Simulation summary

r2SCAN meta-GGA gives Hf3Co2Si3 in Cmcm a resistivity–mean free path product along the worst axis of 34.0 ×10⁻¹⁶ Ω m² and a charge-current spin polarization Pj of 16 %.

r2SCAN meta-GGA gives Mg4PdAgAu2 in R-3m a resistivity–mean free path product along the worst axis of 15.5 ×10⁻¹⁶ Ω m².

r2SCAN meta-GGA gives CaCuGe3 in I4mm a resistivity–mean free path product along the worst axis of 62.3 ×10⁻¹⁶ Ω m².

r2SCAN meta-GGA gives PdPt3Ga in Cmcm a resistivity–mean free path product along the worst axis of 19.1 ×10⁻¹⁶ Ω m².